Crystal; Space group; System; Method; Remark; Result
wurtzite AlN; P63mc; B on Al's site next to a vacancy of Al, in its lowest form at each charge; DFT-HSE06; not checked against measurements; "ΔE_form at ε_vol = -1.5% (hydrostatic), q = -1, EF at VBM -138 meV; ΔE_form at ε_vol = +1.5% (hydrostatic), q = -1, EF at VBM 116 meV; change in defect formation energy at -2% biaxial strain in the (001) plane for charge state -1, with the Fermi level at the VBM -25 meV; change in defect formation energy at +2% biaxial strain in the (001) plane for charge state -1, with the Fermi level at the VBM -124 meV; formation energy at -1% strain under [100] uniaxial stress relative to the unstrained crystal, charge state -1, energetically most favourable orientation, Fermi level at the valence band maximum -18 meV; formation energy at +1% strain under [100] uniaxial stress relative to the unstrained crystal, charge state -1, energetically most favourable orientation, Fermi level at the valence band maximum -46 meV"
θ-alumina; C2/m; complex formed by an Al vacancy and a H interstitial defect (V_Al–H_i), most stable geometry for each charge state; DFT-HSE06; not checked against measurements; "ΔE_form at ε_vol = -1.5% (hydrostatic), q = -2, EF at VBM -40 meV; ΔE_form at ε_vol = +1.5% (hydrostatic), q = -2, EF at VBM 24 meV; change in defect formation energy at -2% biaxial strain in the (001) plane for charge state -2, with the Fermi level at the VBM -479 meV; change in defect formation energy at +2% biaxial strain in the (001) plane for charge state -2, with the Fermi level at the VBM 369 meV; strain-induced shift in formation energy for charge state q = -2 with EF at the valence band maximum, uniaxial stress along [100], ε = -1% 36 meV; strain-induced shift in formation energy for charge state q = -2 with EF at the valence band maximum, uniaxial stress along [100], ε = +1% -39 meV"
β-Ga2O3; C2/m; Ca on Ga's site, in its lowest form at each charge; DFT-HSE06; "the supercell may bias an open shell's anisotropy; not checked against measurements"; "change in defect formation energy at -1.5% volumetric strain under hydrostatic deformation, charge state 0 224 meV; change in defect formation energy at +1.5% volumetric strain under hydrostatic deformation, charge state 0 -229 meV; formation energy at -2% (001) biaxial strain relative to the unstrained crystal, q = 0 437 meV; formation energy at +2% (001) biaxial strain relative to the unstrained crystal, q = 0 -472 meV; formation energy change ΔE_form of the defect in charge state 0 (uniaxial stress ∥ [100], -1% strain) 51 meV; formation energy change ΔE_form of the defect in charge state 0 (uniaxial stress ∥ [100], +1% strain) -51 meV"
gold; -; substitutional Cr dopant (CrAu); DFT-PBEsol; this method missed its lab check; "formation energy change ΔE_form for a -1.5% hydrostatic change in cell volume -38 meV; formation energy change ΔE_form for a +1.5% hydrostatic change in cell volume 34 meV; ΔEf at -2% biaxial strain in the (111) plane -42 meV; ΔEf at +2% biaxial strain in the (111) plane 24 meV; change in defect formation energy at -1% strain under uniaxial stress along [100] -2 meV; change in defect formation energy at +1% strain under uniaxial stress along [100] 1 meV"
bixbyite indium oxide; -; complex formed by Si replacing In and a native O interstitial (Si_In–O_i), most stable geometry for each charge state; DFT-HSE06; not checked against measurements; "ΔE_form at ε_vol = -1.5% (hydrostatic), q = -1, EF at VBM 94 meV; ΔE_form at ε_vol = +1.5% (hydrostatic), q = -1, EF at VBM -99 meV; strain-induced change in formation energy of the defect in charge state -1 with the Fermi level at the valence band maximum, most favourable orientation, (001) biaxial strain of -2% -33 meV; strain-induced change in formation energy of the defect in charge state -1 with the Fermi level at the valence band maximum, most favourable orientation, (001) biaxial strain of +2% -277 meV; formation energy at -1% strain under [110] uniaxial stress relative to the unstrained crystal, charge state -1, energetically most favourable orientation, Fermi level at the valence band maximum -85 meV; formation energy at +1% strain under [110] uniaxial stress relative to the unstrained crystal, charge state -1, energetically most favourable orientation, Fermi level at the valence band maximum -149 meV"
4H-silicon carbide; -; Os replacing Si (OsSi), most stable geometry for each charge state; DFT-HSE06; not checked against measurements; "ΔE_form at ε_vol = -1.5% (hydrostatic), q = -1, EF at VBM 149 meV; ΔE_form at ε_vol = +1.5% (hydrostatic), q = -1, EF at VBM -144 meV; change in defect formation energy at -2% biaxial strain in the (001) plane for charge state -1, with the Fermi level at the VBM 189 meV; change in defect formation energy at +2% biaxial strain in the (001) plane for charge state -1, with the Fermi level at the VBM -366 meV; formation energy at -1% strain under [100] uniaxial stress relative to the unstrained crystal, charge state -1, energetically most favourable orientation, Fermi level at the valence band maximum -16 meV; formation energy at +1% strain under [100] uniaxial stress relative to the unstrained crystal, charge state -1, energetically most favourable orientation, Fermi level at the valence band maximum -92 meV"
gallium nitride; -; native Ga interstitial (Ga_i), most stable geometry for each charge state; DFT-HSE06; not checked against measurements; "ΔE_form at ε_vol = -1.5% (hydrostatic), q = +3, EF at VBM 279 meV; ΔE_form at ε_vol = +1.5% (hydrostatic), q = +3, EF at VBM -275 meV; change in defect formation energy at -2% biaxial strain in the (001) plane for charge state +3, with the Fermi level at the VBM 800 meV; change in defect formation energy at +2% biaxial strain in the (001) plane for charge state +3, with the Fermi level at the VBM -342 meV; formation energy at -1% strain under [100] uniaxial stress relative to the unstrained crystal, charge state +3, energetically most favourable orientation, Fermi level at the valence band maximum 240 meV; formation energy at +1% strain under [100] uniaxial stress relative to the unstrained crystal, charge state +3, energetically most favourable orientation, Fermi level at the valence band maximum -25 meV"
silicon; -; complex formed by a substitutional N dopant and a C interstitial defect (N_Si–C_i), most stable geometry for each charge state; DFT-HSE06; -; "ΔE_form at ε_vol = -1.5% (hydrostatic), q = +1, EF at VBM -174 meV; ΔE_form at ε_vol = +1.5% (hydrostatic), q = +1, EF at VBM 168 meV; strain-induced change in formation energy of the defect in charge state +1 with the Fermi level at the valence band maximum, most favourable orientation, (001) biaxial strain of -2% -591 meV; strain-induced change in formation energy of the defect in charge state +1 with the Fermi level at the valence band maximum, most favourable orientation, (001) biaxial strain of +2% 248 meV; formation energy at -1% strain under [110] uniaxial stress relative to the unstrained crystal, charge state +1, energetically most favourable orientation, Fermi level at the valence band maximum -153 meV; formation energy at +1% strain under [110] uniaxial stress relative to the unstrained crystal, charge state +1, energetically most favourable orientation, Fermi level at the valence band maximum 47 meV"
quartz (silica); P3_221; P replacing O (PO), most stable geometry for each charge state; DFT-HSE06; "the supercell may bias an open shell's anisotropy; not checked against measurements"; "change in defect formation energy at -1.5% volumetric strain under hydrostatic deformation, charge state 0 74 meV; change in defect formation energy at +1.5% volumetric strain under hydrostatic deformation, charge state 0 -68 meV; formation energy at -2% (001) biaxial strain relative to the unstrained crystal, q = 0 202 meV; formation energy at +2% (001) biaxial strain relative to the unstrained crystal, q = 0 -168 meV; ΔE_form (-1% strain, uniaxial stress ∥ [100], q = 0, most stable orientation) 28 meV; ΔE_form (+1% strain, uniaxial stress ∥ [100], q = 0, most stable orientation) -77 meV"
beta-silicon nitride; -; Ge replacing Si (GeSi), most stable geometry for each charge state; DFT-HSE06; not checked against measurements; "change in defect formation energy at -1.5% volumetric strain under hydrostatic deformation, charge state 0 100 meV; change in defect formation energy at +1.5% volumetric strain under hydrostatic deformation, charge state 0 -98 meV; formation energy at -2% (001) biaxial strain relative to the unstrained crystal, q = 0 204 meV; formation energy at +2% (001) biaxial strain relative to the unstrained crystal, q = 0 -196 meV; ΔE_form (-1% strain, uniaxial stress ∥ [100], q = 0, most stable orientation) 22 meV; ΔE_form (+1% strain, uniaxial stress ∥ [100], q = 0, most stable orientation) -33 meV"
ferroelectric orthorhombic hafnium oxide; -; complex formed by N replacing O and a H interstitial defect (N_O–H_i), most stable geometry for each charge state; DFT-HSE06; not checked against measurements; "ΔE_form at ε_vol = -1.5% (hydrostatic), q = +2, EF at VBM 138 meV; ΔE_form at ε_vol = +1.5% (hydrostatic), q = +2, EF at VBM -146 meV; change in defect formation energy at -2% biaxial strain in the (001) plane for charge state +2, with the Fermi level at the VBM 250 meV; change in defect formation energy at +2% biaxial strain in the (001) plane for charge state +2, with the Fermi level at the VBM -219 meV; strain-induced shift in formation energy for charge state q = +2 with EF at the valence band maximum, uniaxial stress along [100], ε = -1% 30 meV; strain-induced shift in formation energy for charge state q = +2 with EF at the valence band maximum, uniaxial stress along [100], ε = +1% -30 meV"
cubic yttrium oxide; Ia-3; Cu replacing Y (CuY), most stable geometry for each charge state; DFT-HSE06; "the supercell may bias an open shell's anisotropy; not checked against measurements"; "change in defect formation energy at -1.5% volumetric strain under hydrostatic deformation, charge state 0 -179 meV; change in defect formation energy at +1.5% volumetric strain under hydrostatic deformation, charge state 0 166 meV; change in defect formation energy at -2% biaxial strain in the (001) plane, most favorable orientation, charge state 0 -256 meV; change in defect formation energy at +2% biaxial strain in the (001) plane, most favorable orientation, charge state 0 212 meV; ΔE_form (-1% strain, uniaxial stress ∥ [110], q = 0, most stable orientation) -65 meV; ΔE_form (+1% strain, uniaxial stress ∥ [110], q = 0, most stable orientation) 29 meV"